r2SCAN predicts that Mn segregated to the coincidence interface between Ru(0001) and O-terminated alpha-quartz SiO2(0001) (one impurity atom per 0.82 nm², near-coincidence match of 13:4 surface cells, in-plane rotation 13.9°, misfit accommodated by straining SiO2 -0.9% and -0.9%) (remark: this method missed its lab check; an idealized interface, with no sites tried inside the SiO2; the fracture surfaces are metastable; the bare oxygen-rich face may have a lower form) has a solute-induced change in the work of separation per solute atom in the Rice-Wang model, solute on the Ru side after fracture (negative = embrittling) of 0.92 eV and a change in ideal work of separation per area, solute remaining on the Ru surface of 0.18 J/m2.